Simulation summary

the Σ59 (553)[1-10] symmetric tilt grain boundary in bcc W was studied in PBEsol (remark: the same calculation in r2SCAN missed its lab check), where its grain boundary energy equals 2.730 J/m².
the Σ67(337)[1-10] symmetric tilt boundary in an fcc Cu bicrystal was studied in RPBE (remark: the same calculation in r2SCAN missed its lab check; a lower structure may exist; may depend on the cell's size), where its grain boundary energy equals 0.536 J/m².